Computed values

DFT (r2SCAN) predicts that Cs₂BiH in Cmcm, No. 63 has an atomic volume of 51.2 A^3/atom.